DFT results

MoOCl₄* → MoCl₄* + O* on Cl-precovered, Si-terminated tetragonal MoSi₂(112) (6.5 Cl/nm²), 1.24 nm² cell
functional: RPBE//rev-vdW-DF2
remark: the surface itself rearranges; the layer rearranges into a higher form than its reference, and a lower one may exist; an adsorbed state may be short-lived; may include a further rebuilding of the surface; the barrier may be far too high, as the top wasn't joined to the reactant; no saddle, as the path falls straight to the products; the reactant is unbound in this method, so this means little
top of the proposed energy profile, referenced to the adsorbed reactant: 1.94 eV

loss of one O atom from adsorbed O₃ to the Ru(101̄5) surface, leaving O₂* and O*, at an oxygen precoverage of 8.9 atoms per nm², 1.35 nm² cell
functional: RPBE//rev-vdW-DF2
remark: an adsorbed state may be short-lived; it may split as it lands; the layer rearranges into a higher form than its reference, and a lower one may exist; the search may have missed a lower arrangement of the layer; the barrier may be far too high, as the top wasn't joined to the reactant; no saddle, as the path falls straight to the products
top of the proposed energy profile, referenced to the adsorbed reactant: 0.44 eV